Calculated properties

Compound; Symmetry; Case; Functional; Theoretical VBM–CBM gap [eV]
AsSc4Se4; I4/m, no. 87; -; r2SCAN+SOC; 0.00
GeNbSc(0 0 1) surface; I4/mmm, no. 139; 22.2 Å film; WC; 0.00
AsBaGePd2(1 0 0) surface; I4/mmm, no. 139; 8.8 Å film; PBEsol; 0.00
GeNi3; Pmmn, no. 59; -; HSE06; 0.00
NaP (sodium monophosphide); -; slab cut parallel to the (001) plane, about 10 Å thick, with Li for the outermost Na; HSEsol; 2.04
MoNi8; I4/mmm; (100) surface, 14.9 Å film; HSE06; 0.00
CdHg2SeTe2(1 0 0) surface; Imm2, no. 44; 4.5 Å film; HISS+SOC; 1.99
Sr2MgZnBi4; I-4m2; (100) surface, 6.8 Å film; r²SCAN; 0.00
Ge3O4Sn; P1, no. 1; -; r2SCANh; 2.59
AgGaSc; -; slab cut parallel to the (100) plane, about 9 Å thick ({11-20} on the underlying hexagonal axes); HSE06; 0.00
AlBi3Cd3Ga2Te3; Cm, no. 8; -; r²SCAN; 0.00
Mo4Ta3(0 0 1) surface; I4/mmm, no. 139; 11.2 Å film; r²SCAN; 0.00